Computed values

## Ag2BeSiS4 in Pc
hybrid DFT (HSE06) results
calculated band gap: 3.55 eV

## Zr2BeSi in Amm2
DFT (r2SCAN) results
calculated band gap: 0.00 eV

## orthorhombic La2Zn2O5 in Pnma, #62
DD-r²SCANH with spin-orbit coupling results
calculated band gap: 4.24 eV

## Ba8Sr8ThTi15O48 in Imm2
r²SCANh results
calculated band gap: 3.13 eV

## monoclinic SrFeTeO6 in C2, #5
DFT (r2SCAN) results
calculated band gap: 0.87 eV

## orthorhombic CaThBr6 in Pmma, #51
hybrid DFT (HSE06) results
calculated band gap: 3.26 eV

## rhombohedral GaSiTe in R-3m, #166
DFT (r2SCAN) results
calculated band gap: 1.01 eV

## CaZn2Ga in Pnma
DFT (r2SCAN) results
calculated band gap: 0.00 eV

## tetragonal Cs2MgF4 in I4/mmm, #139
hybrid DFT (HSE06) results
calculated band gap: 8.62 eV

## triclinic CaCd15Zn8Se16S8 in P1, #1
HSEsol results
calculated band gap: 2.03 eV

## Zn8Si8BiSb3As12 in C2
r²SCANh results
calculated band gap: 1.43 eV

## KSbO3 in R-3
hybrid DFT (HSE06) results
calculated band gap: 4.70 eV

## tetragonal Li2BaSnTe4 in I-42m, #121
hybrid DFT (HSE06) results
calculated band gap: 1.26 eV

## monoclinic AgSi2P3 in Cc, #9
hybrid DFT (HSE06) results
calculated band gap: 0.87 eV

## triclinic V2SiO5 in P-1, #2
DFT (r2SCAN) results
calculated band gap: 0.73 eV

## cubic TbMgCo4 in F-43m, #216
DFT (r2SCAN) results
remark: 4f levels left out
calculated band gap: 0.00 eV

## monoclinic GePN3 in P21, #4
DD-r²SCANH with spin-orbit coupling results
calculated band gap: 6.38 eV

## tetragonal Zn2SiSe4 in I-4, #82
G0W0 with spin-orbit coupling results
calculated band gap: 3.15 eV

## cubic TiRh4In3 in Im-3m, #229
DFT (r2SCAN) results
calculated band gap: 0.00 eV

## rhombohedral ScGa(BO3)2 in R-3, #148
DFT (r2SCAN) results
calculated band gap: 5.03 eV

## trigonal Mg2Al2Se5 in P-3m1, #164
hybrid DFT (HSE06) results
calculated band gap: 2.14 eV

## Nd4O4S3 in Amm2
r²SCAN+rVV10 results
remark: 4f levels left out
calculated band gap: 2.55 eV

## monoclinic SiO2 in Cm, #8
hybrid DFT (HSE06) results
calculated band gap: 7.41 eV
experimental value: SiO2 (amorphous, fused silica): band gap 9.0 eV (298 K)

## triclinic BaAl2GeS6 in P1, #1
hybrid DFT (HSE06) results
calculated band gap: 3.88 eV